Computed values

crystal	symmetry	case	functional	remark	result
In5As4Sb	I-4m2	(100) surface, 4.4 Å film	DFT-PBEsol	-	surface energy γ 0.44 J m-2
In2GaSb3	I-4m2, no. 119	cadmium incorporated on the gallium sublattice, substituted fraction x = 1/5	DFT-PBEsol	doubtful	total spin magnetic moment of the cell 0.000 μ_B; maximum spin magnetic moment on a single atom 0.000 μ_B